First-principles data

We ran RPBE ΔSCF on r²SCAN+rVV10 geometries on a surface Mo atom (bonded to O and 10 Mo, and to F of the adsorbate; 1.1 Å below the adsorbate-free surface's top heavy atom; one of 2 alike) beside intact adsorbed WF6 on p(2×1)-O/Mo(110) (0.5 ML, threefold hollow) (surface coverage 0.89 nm⁻²) (remark: its lab check passed, but had no case like this) and found that its Mo 3d5/2 binding energy (referenced to the Fermi level, calibrated to one measured line) is 228.07 eV and its Mo 3d5/2 binding energy shift relative to the substrate peak is 0.18 eV.